Computed values

At the HSE06 hybrid DFT level, an added S atom (bonded to 2 O at 1.64 to 1.66 Å with an angle of 98°; 1.3 Å into the amorphous In3GaZn2O8 from the interface) at an O vacancy with added S (charge +4; 1.3 Å into the amorphous In3GaZn2O8 from the interface) in a stack of amorphous In3GaZn2O8 capped with amorphous Al2O3 (remark: one small model of the interface; includes a wider rearrangement of the stack; atoms move off their sites; the passivant doesn't stay bonded at the defect) shows a ground-state S partial charge from intrinsic atomic orbitals of 0.77 e. At the r2SCAN+rVV10 on rev-vdW-DF2 geometries level, an ordered monolayer of the phosphonic acid C6H2F5O3P (R-PO(OH)2 → RPO3H* + ½ H2, R = pentafluorophenyl) on clean Au(111) single-crystal surface (coverage 3.92 molecules nm⁻², 2 per surface cell) (remark: this kind of calculation missed its lab check; such changes were mostly too negative; without the herringbone reconstruction) shows a work function shift relative to the uncoated surface of 0.68 eV. At the r2SCAN+rVV10 level, the reaction CCTBA → CO* + C11H10Co2O5* (dissociative adsorption) on unpassivated Ir(111) surface (surface cell area 1.02 nm²) (remark: not checked against measurements) shows a ΔE_ads before reaction (negative if bound) of -0.89 eV and a reaction energy from separated reactants to product of -3.55 eV. According to r2SCAN+rVV10, CoCp2 adsorbed on bare Pd(111) (coverage 0.95 per nm², intact) (remark: partly dissociated, with a bond stretched by over 18%) has an E_def,surf of 0.32 eV, an adsorbate strain energy (distortion/interaction analysis) of 4.38 eV, an interaction energy of adsorbate and substrate frozen in their adsorbed geometries of -6.94 eV and a nonlocal vdW term of the adsorption energy of -1.04 eV. At the r2SCAN meta-GGA level, interstitial O near the interface of amorphous HfO2 on amorphous Al2O3 (1.8 Å into the amorphous HfO2 from interface 1, bonded to 2 Al + 1 O at charge +2, bonded to 4 Al at charge -2) (remark: one site in one model; shallow levels aren't counted; the defect moves or rebonds away from this site; its depth differs with its charge) shows a stable charge state q at EF = EV (amorphous HfO2) of 0.00 e and a defect charge state with the Fermi level at the conduction band edge of amorphous HfO2 of -2 e. At the r2SCAN+rVV10 level, the reaction O-H* + O-SiH2Me* → (O)2SiHMe* + H2 (later ligand exchange; following O-H* + SiH3Me → O-SiH2Me* + H2; the grafted Si is bonded to one O of the surface) on amorphous SiO2 with 4.1 OH per nm² (1.45 nm² cell) (remark: one patch of a glass that a learned potential made) shows a new Si-O bond length in the product of 1.66 angstrom and a new H-O bond length in the product of 0.97 angstrom. According to rev-vdW-DF2, subsurface interstitial F under the Si-terminated tetragonal WSi2(112) surface (the most weakly bound atom of an adsorbed layer of 4.8 F atoms/nm² (4 per cell), with the others left on the surface, most stable site 2.15 to 4.3 Å deep) (remark: this method missed its lab check on pure metals; metastable, as a structure with a displaced host atom lies lower) has an E_rel with respect to F_ads of 5.86 eV. At the r2SCAN ΔSCF on r2SCAN+rVV10 geometries level, a C atom (bonded to N and 2 C) of intact adsorbed aniline on hydroxylated hexagonal La2O3(0001), with 10.0 OH per nm² (coverage 0.83 per nm²) (remark: its lab check passed, but had no case like this; one of several forms of this termination; the surface is metastable, as it has a lower form; a bond of the surface opens; a little less sure, as it converged slowly) shows a C 1s core ionization energy (relative to the vacuum level of the surface with no adsorbate, calibrated using one experimental peak) of 290.32 eV. According to rev-vdW-DF2 with HSE06 band edges, a selenium dopant on an oxygen site (Se_O) in tetragonal BaTiO3 in P4mm, tetragonal (substitution at the 1b Wyckoff site, 2-fold coordinated by titanium, mean distance 2.05 Å, chemical potentials set to those of the pure elements) (remark: the perfect host is probably unstable at 0 K; not checked against measurements) has a formation energy with the Fermi level at midgap of 5.72 eV and a defect charge state q (EF at midgap) of 0.00 e. At the PBEsol on r2SCAN+rVV10 geometries level, an M-phase (P21/c) Hf0.5Zr0.5O2 (001) film with 6 layers of metal ions and vacuum on both sides (planes alternating Hf and Zr, 2×1 in-plane supercell, unpassivated, 2 Y substituting Hf plus 1 O vacancy per 53 Å² surface cell, dopants in the top cation layer at the lower-vacuum-level face of the undoped film) (remark: not checked against measurements) shows a dopant solution energy (bixbyite Y2O3 consumed, monoclinic HfO2 formed) of -0.238 eV per Y and a doping-induced shift in the vacuum-level offset (high-E_vac side minus low-E_vac side, as assigned before doping) of 0.68 eV. At the ωB97X-D3(BJ) level, the reactant complex of the gas-phase oxidative addition Ru(dmbd)(CO)2 + H2S → RuH(dmbd)(SH)(CO)2 (singlet; dmbd: 2,3-dimethylbutadiene) shows a S–H separation for the bond that undergoes scission in the reaction of 1.34 angstrom, a Mayer bond order of the reaction's scissile S–H bond of 0.95, a separation of the ruthenium and sulfur atoms between which the reaction forms a bond of 2.40 angstrom, a Mayer bond order for the ruthenium–sulfur bond established in the course of the reaction of 0.58, a separation of the ruthenium and hydrogen atoms between which the reaction forms a bond of 3.11 angstrom and a Mayer bond order for the ruthenium–hydrogen bond established in the course of the reaction of 0.00. At the r2SCAN meta-GGA level, tungsten substituted for nickel at the coincidence-site-lattice (CSL) interface of NiAl(110) and Ru(0001) (one solute atom per 0.93 nm², with Ru strained -0.2% and -2.2% to fit a 8:15 surface-cell match at 30° rotation) (remark: not checked against measurements; an idealized interface, with no sites tried inside the Ru; the conductor would break within itself first) shows a surface segregation energy of a substitutional solute from bulk NiAl onto the NiAl fracture surface (< 0 when bound) of -0.10 eV. According to r2SCAN-D4/SMD//B3LYP-D4, the aqueous reaction H3PO4 + Sc(OH)2(OScCl2(H2O))(H2O) → ScCl2(OP(O)(OH)2)(H2O) + Sc(OH)3(H2O) (1 M undissociated species in pure water, implicit solvent only) (remark: checked against only a few measurements) has a Gibbs free energy of reaction at 25 °C of 8.5 kJ/mol. According to r2SCAN ΔSCF on r2SCAN+rVV10 geometries, a C atom (bonded to 3 H and N; one of 2 alike) of intact adsorbed SiMe3(NMe2) on adsorbate-free In2O3(111) in the bixbyite structure (coverage 0.56 × 10¹⁴ cm⁻²) (remark: its lab check passed, but had no case like this) has a C 1s core ionization energy (relative to the vacuum level of the surface with no adsorbate, calibrated using one experimental peak) of 291.44 eV. According to r2SCAN meta-GGA, a near-interface Ga dangling bond (3 × N back bonds) with SH added, SiO2 on polar Al0.25Ga0.75N faces (site in Al0.25Ga0.75N, distance to interface 1 = 0.6 Å, Al0.25Ga0.75N(0001) metal face next to SiO2) (remark: one site in one model; the site was built around H, so may be tight; a lower structure may be missing; the passivant also bonds to other atoms; a nearby site is lower; a lower state of another sort isn't counted; its depth differs with its charge; not checked against measurements) has a passivation reaction energy (negative if exothermic) exchanging atoms with orthorhombic S8 and H2 molecules (Fermi level at mid-gap of Al0.25Ga0.75N) of -0.26 eV and a H2S-based passivation reaction energy with 1/2 H2 by-product (negative if exothermic), Fermi energy at mid-gap of Al0.25Ga0.75N of 0.02 eV. According to PBEsol on r2SCAN+rVV10 geometries, a free-standing (101) film of 8 cation layers cut from polar orthorhombic (Pca21) HfO2 (polar axis c, with 1 × (F⁻ added on the positive face and O replaced by F on the negative face) per 36 Å² cell) (remark: not checked against measurements; the bare film is only metastable) has a reaction energy ΔEr of the bare film with HF, releasing H2O, per pair of charges placed on the faces (negative if exothermic) of -4.094 eV.